Computed values

hybrid DFT (HSE06) predicts that tetragonal LaIrPdSb2 (P4/nmm) (keeping the LaCoPdSb2 lattice) has a density of states within about 0.2 eV of the Fermi energy of 0.302 states/eV per atom.

DFT (PBEsol) predicts that hexagonal YIn2Ga6 (P6/mmm) has a density of states within about 0.2 eV of the Fermi energy of 0.399 states/eV per atom.

MS1 predicts that MnAu2Sn (Fm-3m) (-0.75% uniaxial strain along [111]) has a density of states within about 0.2 eV of the Fermi energy of 0.252 states/eV per atom, a Fermi velocity averaged over the Fermi surface of 9.466 10⁵ m/s, a spin polarization near EF of -33.90 % and a highest spin magnetic moment among all atomic sites of 4.160 μ_B.

WC gives tetragonal Ru2PtAl3 (P4/mmm) (at 20 GPa) a density of states within about 0.2 eV of the Fermi energy of 0.441 states/eV per atom.

hybrid DFT (HSE06) predicts that tetragonal UPtP2 (P4/nmm) has a density of states within about 0.2 eV of the Fermi energy of 0.472 states/eV per atom, a spin polarization near EF of 30.43 % and a highest spin magnetic moment among all atomic sites of 1.721 μ_B.

WC gives tetragonal SrNiRuGe2 (I-4m2) (under biaxial strain of +1.6% in the (100) plane) a density of states within about 0.2 eV of the Fermi energy of 0.379 states/eV per atom.

MS0 predicts that tetragonal CaFe2C2 (I4/mmm) (at 2 GPa) has a density of states within about 0.2 eV of the Fermi energy of 0.506 states/eV per atom.

WC gives tetragonal NpCo2Si2 (I4/mmm) (remark: not the ground state) a density of states within about 0.2 eV of the Fermi energy of 1.646 states/eV per atom, a spin polarization near EF of 66.42 % and a highest spin magnetic moment among all atomic sites of 3.165 μ_B.

DFT (LDA) gives Cs2AgSnBr5Cl (I4mm) a density of states within about 0.2 eV of the Fermi energy of 0.113 states/eV per atom.

DFT (LDA) predicts that D019 MoIr3 ([1-100] axis strained uniaxially by +1.5%) has a density of states within about 0.2 eV of the Fermi energy of 0.614 states/eV per atom.

DFT (r2SCAN) gives hexagonal SrCuPb (P63/mmc) (keeping the SrCuGe lattice) a density of states within about 0.2 eV of the Fermi energy of 0.536 states/eV per atom.

DFT (r2SCAN) predicts that tetragonal Mn2CoPt2Ni (P4mm) (remark: not the ground state) has a density of states within about 0.2 eV of the Fermi energy of 0.646 states/eV per atom, a spin polarization near EF of -54.50 %, a G_VRH of 75.39 GPa, a polycrystalline Young's modulus (Hill) of 198.8 GPa, an elastic stiffness coefficient c11 of 300.9 GPa and an elastic stiffness coefficient c12 of 98.19 GPa.